| compound | symmetry | case | method | remark | result |
|---|---|---|---|---|---|
| pristine molybdenum (110) substrate | - | C atom (in C2H5S; bonded to 3 H and C) of the adsorbed product of the step EtSH → SEt* + H* (EtSH dissociates at a bond to H), coverage 0.89 per nm² | r²SCAN+rVV10 | the product may have lower forms | interatomic distance between bonded C and H atoms 1.09 Å; length of the C–C bond 1.51 Å; height z (z = 0 at the top heavy atom of the adsorbate-free surface) 3.9 Å |
| H2PO4⁻-mediated Ga–O bond scission in the Ga2O3 model cluster Ga(OH)2(H2O)-OGa(OH)2(H2O) in water | - | 3 further explicit waters, etchant at 1 mol/L, a path on which the metal first binds the new group | ωB97M-V/C-PCM//B3LYP-D4 | this method missed its lab check; the change with temperature is unreliable; the metal has fewer neighbors than in many solids, so may react far more easily than its film; the metal may hold too few waters; ωB97M-V's barriers on metals are below measured ones; forms with a further bridge, which can be much lower, were left out | common logarithm of the transition-state theory (TST) rate per bond per second in 1 molar etchant at 80 °C 9.4; common logarithm of the transition-state theory (TST) rate per bond per second in 1 molar etchant at 160 °C 10.0 |
| reaction star-C4* → CCC* + C* on Al/Rh-terminated RhAl(110) | - | star-C4: three bare carbon atoms around a fourth | RPBE//rev-vdW-DF2 | not checked against measurements | reaction energy at infinite separation of the adsorbed species -0.33 eV |
| a-SiO2 (4.1 OH/nm²) | - | tetrakis(dimethylamido)hafnium adsorbed on a full inhibitor layer of butyl(dimethylamino)dimethylsilane (bound by SiMe2(nBu)(NMe2) + H* → SiC6H15* + C2H7N; 2.1 per nm²), less one molecule per cell,, 1.45 nm² cell, gas at 10 Pa | transition-state theory on r²SCAN+rVV10 | not checked against measurements; one patch of a glass that a learned potential made; the slab has a lower form; with estimated vibrations | lg θ_eq for molecular adsorption at 250 °C, with no reactions considered -5.3 |
| the reaction TaNCl4* → TaCl4* + N* on N-terminated ε-TaN(10-11) | - | - | rev-vdW-DF2 | this method missed its lab check; the barrier may be far too high, as the path may not begin at the reactant's lowest pose; only an estimate, as no saddle converged | E_a from the adsorbed reactant 0.50 eV |
| Rh(111) with 9.1 F per nm² on its terrace | - | etch step *RhF + *F → RhF2(g) (the Rh is an adatom, and takes F from the terrace), 0.99 nm² cell | r²SCAN+rVV10 | another form of the site takes a further ligand with no barrier; its electronic state is in doubt; r2SCAN+rVV10's magnetism here may be an artefact; the open-shell product is less sure | ZPE correction to ΔE_r to the separated products -0.02 eV |
| the fcc Au(111) / bcc W(110) junction | - | listed from the bottom up, matched at 14:15 surface cells, strained by up to 1.3%, close-packed rows parallel | PBEsol + Landauer transport | the same calculation in r2SCAN missed its lab check; an idealized interface | areal resistance 2.79 fΩ m²; 1 − T̄ for electrons incident from the lower Au (T̄ = mean transmission probability) 70.1 %; mean reflection coefficient for electrons arriving from the top W layer 71.6 %; area-normalised Landauer conductance, G/A 0.2538 ×10¹⁵ S/m² |
| monoclinic HfO2 | - | O-site Br, in its lowest form at each charge | r²SCAN | the supercell may bias an open shell's anisotropy; not checked against measurements | dE_f/dε for biaxial strain in the (001) plane, tension positive, q = 0 -306 meV/%; strain derivative of the defect formation energy under uniaxial tension along [100], charge state 0 -51 meV/% |
| beta-Si3N4 | - | Si interstitial, charge +1, S6 symmetry, atom: the defect's Si, with 6 N and 6 Si as neighbours | HSE06 at r²SCAN's lattice | - | Einstein frequency along the stiffest axis (all other atoms fixed) 217 cm^-1 |
| one W atom on free-standing monolayer h-BN with a Stone-Wales defect | - | where it lands from below | r²SCAN+rVV10 | the atom heals the defect | net atomic charge of W from Bader analysis 0.54 e; Hirshfeld-partitioned spin magnetization on W 0.00 μB; total spin moment of the cell 0 μB; d_min(W–N) 1.95 Å; d_min(W–B) 2.02 Å |
| TiSi2 | Fddd | C54 structure, axes b < a < c, in tension along [001], other stresses relaxed | r²SCAN | past the first instability in r2SCAN | energy relative to the unstrained structure at 25% tensile strain 502.8 meV/atom |
| gas-phase oxidative addition Pt(CH3)2(cod) + CH3OH → PtH(CH3O)(CH3)2(cod) | - | cod: 1,5-cyclooctadiene | PBE0-D3(BJ)//ωB97X-D3(BJ) | the same calculation in ωB97M-V missed its lab check on activation energies; part of the path wasn't followed, so the barrier may be higher | activation enthalpy ΔH‡ at 298 K for the singlet pathway from isolated reactants 189.6 kJ mol⁻¹ |
| the reaction Ni(tmeda)Cl* → Ni(tmeda)* + Cl* on Ni-terminated δ-Ni2Si(100) (axes b < a < c) | - | tmeda: tetramethylethylenediamine | rev-vdW-DF2 | this method missed its lab check; the top lies below the separated reactants or products | E_a from the adsorbed reactant -0.03 eV |
| gas-phase negative-ion formation process ZrI + e⁻ → I⁻ + Zr | - | - | ωB97M-V//ωB97X-D3(BJ) | not checked against measurements; a ground state's spin is unsure; an atom's spin-orbit lowering may be too small | 0 K thermochemical threshold energy 0.19 eV |
| clean Si(111)-2×2 with adatoms | - | band of the symmetric Si-H stretch of SiH2 bonded to C and Si (one mode per cell) at the reacting site after the step SiH3CH3(g) → SiH2CH3* + H* (at an adatom and the nearest rest atom (bare Si and bare Si)), 1.5 nm² cell | r²SCAN+rVV10 | the product may have lower forms | average length of the bonds undergoing the stretching vibration 1.490 Å; Cartesian interatomic force constant along the bond 16.0 eV/Å² |
| hydroxylated β-Ga2O3(010) surface (initially 5.8 terminal OH nm⁻² and 5.8 bridging OH nm⁻²) at an adsorbed HF coverage of 1.5 nm⁻² | - | removal of one surface atom as H2O(g), 1.37 nm² cell | rev-vdW-DF2//r²SCAN+rVV10 | not checked against measurements; an upper bound | lowest removal energy found among the sites, with any ligands supplied by the surface 0.93 eV |